DFT results

When ordered Ge0.9Si0.1 (space group I-4m2) (+1.2% shear strain between [001] and [100]) is calculated with DFT-PBEsol, the lowest optical phonon at the zone centre (negative if imaginary) is 61.06 cm⁻¹.
We ran PET-OMat-S (machine-learned potential) on Ir2CoSi6 (space group Immm) and found that its shear modulus (Hill average) is 42.21 GPa, its Young's modulus (Hill average) is 116.5 GPa, its Poisson's ratio (Hill average) is 0.380, its longitudinal speed of sound in a polycrystal is 5.339 km/s, its transverse speed of sound in a polycrystal is 2.347 km/s and its elastic Debye temperature is 321.8 K.
When Zn2MgSe3 (space group Imm2) is calculated with HSE06@PBE, the computed band gap is 2.71 eV.
We ran PBE+D3(BJ) on CuP2BiSe6 (space group P-31c) (+0.75% uniaxial strain along [11-20]) and found that its energy relative to the unstrained cell is 0.205 meV/atom and its uniaxial stress, positive in tension is 0.381 GPa.
We ran DFT-PBEsol on a sheet of HfSnS2Se2 (-0.8% biaxial strain in its plane) and found that its mean distance to the nearest neighbour is 2.592 Å, its height between the outermost atoms is 3.254 Å, its shortest distance from Hf to its first shell of neighbours is 2.532 Å and its longest distance from Hf to its first shell of neighbours is 2.703 Å.
When CrNaP2S7 (space group C2) is calculated with PET-OMat-S (machine-learned potential), the volume is 25.5 Å³/atom.
When Ba2In2O5 (barium indate) (space group Ima2) (+2% uniaxial strain along [100]) is calculated with LAK, the mean electron mass is 0.30 m_e.
We ran DFT-r2SCAN on Sc4O3S3 (space group P2/m) and found that its energy of formation is -2.68 eV/atom.
When Ga3As2Sb (space group Imm2) (+0.75% biaxial strain in the (001) plane) is calculated with PET-OMat-S (machine-learned potential), the energy relative to the unstrained cell is 0.778 meV/atom and the mean in-plane stress, positive in tension is 0.653 GPa.
When Ga3AlAsP3 (space group R3m) is calculated with DFT-PBEsol, the hole mass (harmonic mean over directions) is 0.213 m_e.
We ran DFT-PBE on Ag3Zn (space group Cmmm) and found that its elastic Debye temperature is 220.7 K.
We ran DFT-PBEsol on SbTaO4 (space group Pmn21) and found that its elastic Debye temperature is 356.8 K.